| compound | case | theory | remark | q(EF = E_VBM), InAs [e] | charge state with the lowest formation energy for EF at the CBM of InAs [e] |
|---|---|---|---|---|---|
| single As vacancy near where Al2O3 meets the In-terminated (001) face of InAs | 2.0 Å into the InAs from interface 1, the upper cation-terminated (001) face of InAs against Al2O3 | TASK | one site in one model; shallow levels aren't counted; a nearby site is lower; a lower state of another sort isn't counted; includes a wider rearrangement of the stack; the defect moves or rebonds away from this site | 3 | 1 |